Calculations on GdCo3B2 in P6/mmm with r²SCAN yield a shear modulus μ of 133.2 GPa and a modulus of elasticity of 328 GPa. Calculations on K2CuAs in Cmcm with r2SCAN+rVV10 (remark: without LO-TO splitting) yield an ω_max(Γ) of 283 cm-1. With r²SCAN, we obtain for hexagonal LaNi₂Pt₃ in P6/mmm (remark: the magnetic order is undecided) a net magnetic moment μ of 0.00 Bohr magnetons per atom. Calculations on tetragonal NaInSe₂ in I-42d with r²SCAN yield a net magnetic moment μ of 0.00 Bohr magnetons per atom. Calculations on SrTh2N2F4 in I4/mmm (temperature: 300) with Boltzmann equation in PBEsol yield an average phonon thermal conductivity at 300 K from Boltzmann transport with the PBEsol functional of 6.09 W/(m K). Calculations on orthorhombic TaPt₂ in Immm with r²SCAN yield a ρel-ph (T = 300 K, lowest-resistivity direction) of 8.06 μΩ cm, a ratio of the largest to the smallest principal resistivity of 4.98, a Ziman resistivity ρe-ph at T = 77 K (r²SCAN) of 2.52 μΩ cm, a r2SCAN relative temperature coefficient of the electron-phonon resistivity, d(ln ρ)/dT, at 300 K of 0.351 % per K, an electron transport lifetime τtr at 300 K (Drude model, r2SCAN) of 9.4 fs and a r2SCAN plasma frequency of 6.15 eV. With r2SCAN+rVV10, we obtain for orthorhombic Rb₂MoSe₄ in Pnma a computed minimum direct band gap of 1.13 eV. With r²SCAN, we obtain for KTa3O5F6 in P-6 a formation energy of -3.31 eV atom⁻¹. With time-dependent LDA, we obtain for orthorhombic MgCl₂ in Pnma a TDDFT principal electron energy-loss peak position of 19.7 eV. With r²SCAN, we obtain for orthorhombic Nb₃GaB₄ in Pmmm a net magnetic moment μ of 0.00 Bohr magnetons per atom. Calculations on Mg3O2(OH)2 in P-3m1 with r2SCAN+rVV10 yield a net magnetic moment μ of 0.00 Bohr magnetons per atom. With r2SCAN+D4, we obtain for tetragonal S₄N₄ in I-4m2 a net magnetic moment μ of 0.00 Bohr magnetons per atom. Calculations on tetragonal Th₂Zn in I4/mcm with DFT-LDA yield a density ρ of 11.71 g cm⁻³ and a N(EF) of 1.04 per eV per atom. With HSE, we obtain for tetragonal Th₂O₂NF in P-4m2 a computed VBM–CBM gap of 4.69 eV. With r2SCAN+rVV10, we obtain for monoclinic Cs₂(HF₂)Br in C2/m a formation energy of -2.31 eV atom⁻¹. Calculations on LiBaYO3 in Cmcm with r2SCAN+rVV10 yield a density ρ of 5.38 g cm⁻³, a formation energy ΔEcp relative to the most competing phases of -11 meV atom⁻¹ and a cohesive energy Ec of 5.90 eV atom⁻¹. Calculations on LiMgAgSn in F-43m with r2SCAN, for the best-conducting or the mean polarisation (remark: above a zero of ε1 at 0.94 eV that is too damped to count) yield a lowest plasmon excitation energy (polarization-averaged or polarized along the best-conducting direction) of 12.51 eV. Calculations on cubic NiSi₃P₄ in P-43m with r2SCAN+rVV10 yield a formation energy of -0.28 eV atom⁻¹. Calculations on cubic HoAg₂Ga in Fm-3m with r²SCAN yield a volume per atom of 19.2 Å³/atom. Calculations on BiCuTe2 in R-3m with HSE yield a computed VBM–CBM gap of 0.00 eV. With GGA-PBEsol, we obtain for hexagonal LuIn₂ in P6/mmm a ρel-ph (T = 300 K, lowest-resistivity direction) of 21.11 μΩ cm, a ratio of the largest to the smallest principal resistivity of 1.29, a resistivity due to phonon scattering at 77 K, calculated with Ziman's formula of 5.52 μΩ cm, a relative temperature coefficient of the electron-phonon resistivity, d(ln ρ)/dT, at 300 K of 0.34 % per K, a Drude relaxation time at 300 K of 8.1 fs and a plasma frequency (PBEsol) of 4.92 eV. With r²SCAN, we obtain for tetragonal BiSb₂O₄I in P4/mmm a formation energy of -1.16 eV atom⁻¹. Calculations on tetragonal Bi₂Zn₅S₈ in P-4m2 with HSE yield a computed VBM–CBM gap of 1.11 eV. Calculations on hexagonal ScAl₃O₃N₂ in P6₃/mmc with r²SCAN yield a formation energy of -2.67 eV atom⁻¹. Calculations on trigonal Y₃AsS₂ in P-3m1 with GGA-PBEsol yield a net magnetic moment μ of 0.00 Bohr magnetons per atom. With HSE, we obtain for tetragonal LiCd₂SbI₂ in I-4m2 a computed VBM–CBM gap of 1.75 eV. Calculations on trigonal Hg₃As₂O₆ in P-31m with r²SCAN yield a formation energy of -0.93 eV atom⁻¹. Calculations on hexagonal PbS in P6₃/mmc with r²SCAN yield a formation energy of -0.60 eV atom⁻¹. As measured, PbS (cubic, Fm-3m) has a formation enthalpy of -98.3 kJ/mol, or -0.509 eV/atom (298 K). Calculations on cubic Ba₄MgCd₃ in Im-3m with anisotropic Eliashberg theory in PBEsol yield a superconducting transition temperature from anisotropic Eliashberg theory of 0.2 K. With r2SCAN, of the electrons alone, at long wavelengths, we obtain for trigonal RbZn₂Cl₅ in P31m a n_max − n_min of 0.017 and an index of refraction of 1.673. Calculations on Li5Nb5W3O24 in P1 with r²SCAN yield a low-frequency dielectric constant of 36.9. Calculations on Rh3SnH in Pm-3m with PBEsol with the coupling to phonons yield a Sommerfeld coefficient of 8.83 mJ/(mol K²).